Within LDA, a nitrogen dopant on an oxygen site (NO) (site 1 of 4) in tetragonal Ba2 O9 Ta5 in P4/mmm (1 out of 18) (remark: doubtful: it includes the strain energy of another functional's geometry) is found to have an energy of substitution of 1.47 eV.
Within HSE06, S substituting for O in Na3WO4Cl in P4/nmm (1 in 16) is found to have an energy of substitution of 2.63 eV.
A zinc dopant on a silver site (ZnAg) in orthorhombic Ag1 Cs4 I3 in Cmmm (1 out of 4) was studied in DD-RSH-CAM (remark: doubtful), where its calculated widest DOS gap near the Fermi level EF equals 1.728 eV.
A neutral vacancy on the tungsten sublattice (VW) in tetragonal Mo1 Sn1 W1 in I4/mmm (30-atom simulation cell, with respect to the elemental phases) was studied in HSE06 (remark: doubtful: it includes the strain energy of another functional's geometry), where its formation energy E_f equals 4.23 eV.
A copper dopant on a silver site (CuAg) in tetragonal Ag2 In1 Zn1 in I4/mmm (1 out of 16) was studied in HSE06, where its DOS within ~0.4 eV of EF equals 0.237 states/eV per atom.
A zirconium dopant on a palladium site (ZrPd) (site 3 of 3) in vysotskite (palladium sulfide) in P4_2/m (1 out of 16) was studied in MACE-MPA-0 (machine-learned potential), where its energy of substitution equals -2.29 eV.
the (100) orthorhombic Al3 Mo1 Ti2 surface in Cmmm (d_slab = 4.1 Å) was studied in PBEsol, where its calculated band gap equals 0.00 eV.
Within optB86b-vdW, a palladium dopant on a niobium site (PdNb) in Cr3Si-type Nb3Rh (1 out of 24) (remark: doubtful: it includes the strain energy of another functional's geometry) is found to have an energy of substitution of 0.08 eV.
Within r2SCAN, neutral oxygen in an interstitial position (O_i) in monoclinic Au8 Ca1 Pd4 in C2/m (26-atom simulation cell, with respect to the elemental phases) is found to have a formation energy E_f of -0.54 eV.
Within LDA, the (001) monoclinic F1 O3 Se1 Y1 surface in P2_1/c (d_slab = 7.0 Å) is found to have an electron affinity (EA) of 2.41 eV.
Within vdW-DF3-opt1, tetragonal Ga1 Mg6 Sn1 in P4/mmm is found to have a DOS within ~0.4 eV of EF of 0.375 states/eV per atom.
Within rVV10, SnHgSe2 in R3m is found to have a second-order elastic constant C13 of 11.50 GPa, a second-order elastic constant C33 of 38.33 GPa, a second-order elastic constant C44 of 5.99 GPa and a VRH Poisson's ratio of 0.324.
Within r2SCAN+D3(BJ)-ATM, trigonal F2 O6 P2 Zr1 in P-3m1 is found to have a calculated lowest direct bandgap of 4.825 eV.
Within HSE06, the (110) surface of Fe5Ga in C2/m (10.4 Å film) is found to have a total magnetic moment per atom of 2.41 μB per atom.
the (10-10) trigonal Nb5 Ta4 surface in P-3m1 (d_slab = 4.0 Å) was studied in r2SCAN, where its mean nearest-neighbour distance equals 2.609 Å, its slab thickness between the outermost nuclei equals 2.633 Å and its minimum atomic pair distance r_min equals 2.492 Å.
Within HSEsol, a neutral Ru vacancy in LaFeRuGe2 in I-4m2 (25-atom cell) is found to have a DOS within ~0.4 eV of EF of 0.377 states/eV per atom, a spin polarization P close to the Fermi level of 8.04 %, a net spin magnetisation per cell of 10.51 μB and a largest atomic spin magnetic moment of 2.906 μB.
A slab model of the (10-10) surface of Ga1 Sc3 (thickness ≈ 11 Å, Ti substituted for the outermost Sc) was studied in HSE12s, where its total magnetic moment per atom equals 0.87 μB per atom.
A neutral vacancy on the niobium sublattice (VNb) (next to 3 S and 3 Se) in trigonal Nb2 S7 Se1 Sn2 in P3m1 (36-atom simulation cell) was studied in vdW-DF2, where its DOS within ~0.4 eV of EF equals 0.281 states/eV per atom.
Within r2SCAN+SOC, SrLaSi4 in I-4m2 is found to have a DOS within ~0.2 eV of EF of 0.295 states/eV per atom.
the (100) tetragonal Pt3 Rh1 surface in I4/mmm (d_slab = 9.7 Å) was studied in r2SCAN, where its mean nearest-neighbour distance equals 2.717 Å, its slab thickness between the outermost nuclei equals 7.746 Å and its minimum atomic pair distance r_min equals 2.694 Å.
Neutral carbon on the silicon site (CSi) (site 1 of 6) in monoclinic C6 Ge1 Si6 Sn1 in Cm (28-atom simulation cell, with respect to the elemental phases) was studied in r2SCAN, where its formation energy E_f equals 4.91 eV.
A germanium dopant on an arsenic site (GeAs) in monoclinic As1 P3 Si2 Zn2 in C2 (1 out of 4) was studied in PBEsol, where its calculated widest DOS gap near the Fermi level EF equals 0.852 eV and its calculated HOMO-LUMO energy gap ΔEHL equals 0.000 eV.
monoclinic Ba1 O3 Pd1 in C2/m was studied in PBEsol, where its cell volume per atom equals 14.6 A^3/atom.
The (010) surface of In3As2Sb in Cmc21 (11.4 Å film) was studied in r2SCAN, where its mean nearest-neighbour distance equals 2.645 Å, its slab thickness between the outermost nuclei equals 9.459 Å and its minimum atomic pair distance r_min equals 2.539 Å.
Within HSE06, the (100) orthorhombic Ca2 O4 Pt1 surface in Pbam (d_slab = 8.6 Å) is found to have a mean nearest-neighbour distance of 2.075 Å, a slab thickness between the outermost nuclei of 7.918 Å and a minimum atomic pair distance r_min of 1.973 Å.
the (010) orthorhombic Ag1 Ca6 Ga5 surface in Cmmm (d_slab = 7.7 Å) was studied in HSEsol, where its calculated band gap equals 0.00 eV.
Within LDA, the (100) surface of Sc2Cu2In in P4/mbm (14.3 Å film) is found to have a WF of 3.64 eV.
Within r2SCAN, the (100) orthorhombic Hg2 Mg1 S3 surface in Cmc2_1 (d_slab = 18.4 Å) is found to have an ionization energy of 6.15 eV.
the (10-10) rhombohedral In5 Sn1 surface in R32 (d_slab = 9.9 Å) was studied in r2SCAN (remark: doubtful), where its DOS within ~0.2 eV of EF equals 0.372 states/eV per atom.
Within SevenNet-0 (machine-learned potential), the (010) monoclinic Al3 Mn2 Si2 surface in Cm (d_slab = 7.5 Å) is found to have a surface energy γ of 1.42 J/m².
Within rMS-RPBEl, the (001) surface of SrLaCo in Cmcm (9.8 Å film) (remark: doubtful: it includes the strain energy of another functional's geometry) is found to have a surface energy γ of 0.49 J/m².
Within HSE06, monoclinic Au2 Nb9 Pd25 in Cm (closely spaced dopants) is found to have a DOS within ~0.4 eV of EF of 0.384 states/eV per atom.